AuRb2P (Cmcm)
functional: r2SCAN meta-GGA
electronic permittivity: 5.94

SnRhTiLi (F-43m)
functional: HSE06 hybrid DFT
theoretical band gap: 1.62 eV

Cs2UO4 (I4/mmm), temperature: 300
functional: Boltzmann equation in PET-OMat, on a structure that the potential relaxed and DFT didn't
mean lattice thermal conductivity at 300 K by the Boltzmann equation in a learned potential: 3.14 W/(m K)
lattice thermal conductivity in its best direction at 300 K by the Boltzmann equation in a learned potential: 4.31 W/(m K)
lattice thermal conductivity in its worst direction at 300 K by the Boltzmann equation in a learned potential: 0.81 W/(m K)
ratio of the best direction's lattice thermal conductivity to the worst's at 300 K by the Boltzmann equation in a learned potential: 5.33
mean lattice thermal conductivity with one isotope of each element at 300 K by the Boltzmann equation in a learned potential: 3.15 W/(m K)
mean width of the phonons, as a share of their frequency, at 300 K by the Boltzmann equation in a learned potential: 3.3 %

MgAl2SiAs4 (I-42m)
functional: r²SCAN+rVV10
volume: 22.9 Å³ per atom

tetragonal Na3PS4 (P-421c)
functional: r²SCAN+rVV10
lowest optical vibration at Γ: 32 cm⁻¹
highest vibration at Γ, with the longitudinal shift: 563 cm⁻¹
mean frequency of the polar vibrations: 112 cm⁻¹

LiNi2Be (Fm-3m)
functional: DFT (PBEsol)
phonon-limited resistivity at 300 K along the best direction: 4.79 μΩ cm
ratio of the highest to the lowest resistivity by direction: 1.00
phonon-limited resistivity at 77 K by Ziman's formula: 0.56 μΩ cm
rise of the phonon-limited resistivity with temperature at 300 K: 0.41 % per K
Drude lifetime of the electrons at 300 K: 30.1 fs
plasma energy in PBEsol: 5.82 eV

ScAuS2 (R-3m)
functional: r²SCAN+rVV10
magnetic moment: 0.00 μB per atom

Pd4Y3 (R-3)
functional: r2SCAN meta-GGA
volume: 20.6 Å³ per atom